Ni₃Pd (Fm3̄m); PBEsol; electronic DOS in a window of about ±0.2 eV centered on the Fermi energy 1.607 states/eV per atom; mean carrier speed at the Fermi energy 2.378 10⁵ m/s; spin polarisation near the Fermi level -59.64 %; highest spin magnetic moment among all atomic sites 0.642 μ_B
ordered GeS₀.₅Te₀.₅ (Cm), under biaxial strain of +2% in the (001) plane, other dimensions fixed; PBEsol; electron band mass 0.15 m_0